Computed values

r2SCAN+rVV10 shifted to the HSE06 gap gives Tl2NpPuS4 [P2/m] a calculated absorption onset relative to the band gap of 0.25 eV, a photon energy hν at the 10 per micron onset of direct absorption of 2.28 eV, an absorption coefficient at 589 nm from direct transitions of 5.0 per μm and a theoretical maximum power conversion efficiency of a 0.5 μm thick solar cell from direct absorption of 21.8 %.
r2SCAN+U+rVV10 shifted to the HSE06 gap gives FeTlLiCl5 [C2/c] a calculated absorption onset relative to the band gap of 0.03 eV, a photon energy hν at the 10 per micron onset of direct absorption of 2.91 eV, an absorption coefficient at 589 nm from direct transitions of 0.00 per μm and a theoretical maximum power conversion efficiency of a 0.5 μm thick solar cell from direct absorption of 8.3 %.
r2SCAN+rVV10 shifted to the HSE06 gap gives AgIn2AsS2 [I-4m2] a calculated absorption onset relative to the band gap of 0.02 eV, a photon energy hν at the 10 per micron onset of direct absorption of 2.32 eV, an absorption coefficient at 589 nm from direct transitions of 7.6 per μm and a theoretical maximum power conversion efficiency of a 0.5 μm thick solar cell from direct absorption of 25.1 %.
r2SCAN+rVV10 shifted to the HSE06 gap gives Ga2TlKI4 [P2/m] a calculated absorption onset relative to the band gap of 0.21 eV, a photon energy hν at the 10 per micron onset of direct absorption of 3.30 eV, an absorption coefficient at 589 nm from direct transitions of 0.00 per μm and a theoretical maximum power conversion efficiency of a 0.5 μm thick solar cell from direct absorption of 11.0 %.
r2SCAN+rVV10 shifted to the HSE06 gap gives CuK5As2 [R-3m] a calculated absorption onset relative to the band gap of 0.68 eV, a photon energy hν at the 10 per micron onset of direct absorption of 2.53 eV, an absorption coefficient at 589 nm from direct transitions of 0.91 per μm and a theoretical maximum power conversion efficiency of a 0.5 μm thick solar cell from direct absorption of 15.7 %.
r2SCAN+rVV10 shifted to the HSE06 gap predicts that FrGdZnTe3 [Cmcm] has a calculated absorption onset relative to the band gap of 0.18 eV, a photon energy hν at the 10 per micron onset of direct absorption of 2.74 eV, an absorption coefficient at 589 nm from direct transitions of 0.00 per μm and a theoretical maximum power conversion efficiency of a 0.5 μm thick solar cell from direct absorption of 15.2 %.
r2SCAN+U shifted to the HSE06 gap gives Fe6OF11 [Amm2] a calculated absorption onset relative to the band gap of 1.41 eV, a photon energy hν at the 10 per micron onset of direct absorption of 3.50 eV, an absorption coefficient at 589 nm from direct transitions of 0.040 per μm and a theoretical maximum power conversion efficiency of a 0.5 μm thick solar cell from direct absorption of 6.7 %.
r2SCAN+rVV10 shifted to the HSE06 gap gives AlIn2SbSe6 [C2/c] a calculated absorption onset relative to the band gap of 0.35 eV, a photon energy hν at the 10 per micron onset of direct absorption of 2.61 eV, an absorption coefficient at 589 nm from direct transitions of 0.058 per μm and a theoretical maximum power conversion efficiency of a 0.5 μm thick solar cell from direct absorption of 14.8 %.
r2SCAN+rVV10 shifted to the HSE06 gap predicts that Ag3TeSe3Cl [R3m] has a calculated absorption onset relative to the band gap of 0.35 eV, a photon energy hν at the 10 per micron onset of direct absorption of 2.33 eV, an absorption coefficient at 589 nm from direct transitions of 0.013 per μm and a theoretical maximum power conversion efficiency of a 0.5 μm thick solar cell from direct absorption of 15.2 %.
r2SCAN+rVV10 shifted to the HSE06 gap predicts that SiH3Te [P-1] has a calculated absorption onset relative to the band gap of 0.02 eV, a photon energy hν at the 10 per micron onset of direct absorption of 0.55 eV, an absorption coefficient at 589 nm from direct transitions of 1.0 per μm and a theoretical maximum power conversion efficiency of a 0.5 μm thick solar cell from direct absorption of 14.7 %.
r2SCAN shifted to the HSE06 gap predicts that Rb2Hg2IrO6 [P-1] has a calculated absorption onset relative to the band gap of 0.05 eV, a photon energy hν at the 10 per micron onset of direct absorption of 2.10 eV and a theoretical maximum power conversion efficiency of a 0.5 μm thick solar cell from direct absorption of 20.5 %.
r2SCAN+rVV10 shifted to the HSE06 gap predicts that Bi2SnPbRb2 [P3m1] has a calculated absorption onset relative to the band gap of 0.11 eV, a photon energy hν at the 10 per micron onset of direct absorption of 1.23 eV, an absorption coefficient at 589 nm from direct transitions of 35 per μm and a theoretical maximum power conversion efficiency of a 0.5 μm thick solar cell from direct absorption of 3.4 %.
r2SCAN+rVV10 shifted to the HSE06 gap gives Mo2SBr2 [Cmcm] a calculated absorption onset relative to the band gap of 0.00 eV, a photon energy hν at the 10 per micron onset of direct absorption of 2.55 eV, an absorption coefficient at 589 nm from direct transitions of 6.9 per μm and a theoretical maximum power conversion efficiency of a 0.5 μm thick solar cell from direct absorption of 26.4 %.
r2SCAN shifted to the HSE06 gap gives PbSr2 [Pnma] a calculated absorption onset relative to the band gap of 0.36 eV, a photon energy hν at the 10 per micron onset of direct absorption of 1.20 eV, an absorption coefficient at 589 nm from direct transitions of 72 per μm and a theoretical maximum power conversion efficiency of a 0.5 μm thick solar cell from direct absorption of 2.9 %.
r2SCAN shifted to the HSE06 gap gives GaAg2SbS4 [Pmn21] a calculated absorption onset relative to the band gap of 0.45 eV, a photon energy hν at the 10 per micron onset of direct absorption of 2.78 eV, an absorption coefficient at 589 nm from direct transitions of 0.00 per μm and a theoretical maximum power conversion efficiency of a 0.5 μm thick solar cell from direct absorption of 11.0 %.
r2SCAN+rVV10 shifted to the HSE06 gap gives ordered YAgTe0.5Se1.5 [Cm] a calculated absorption onset relative to the band gap of 0.57 eV, a photon energy hν at the 10 per micron onset of direct absorption of 2.76 eV, an absorption coefficient at 589 nm from direct transitions of 1.3 per μm and a theoretical maximum power conversion efficiency of a 0.5 μm thick solar cell from direct absorption of 15.1 %.